Simulation summary

| crystal | case | functional | remark | result |
|---|---|---|---|---|
| anatase phase of TiO₂ | (101) film at +0.5% biaxial strain, space group C2/m | DD-PBE0 on r²SCAN+rVV10 geometries | not checked against measurements | theoretical band gap 3.50 eV |
| Mg-doped monoclinic Hf₀.₅Zr₀.₅O₂ (P21/c) with Mg on 9.38% of cation sites and charge-compensating vacancies on 4.69% of O sites | stress-free, one quasi-random Zr15Hf14Mg3O61 cell | DFT-PBEsol | not checked against measurements | theoretical band gap (counting any defect levels) 3.65 eV |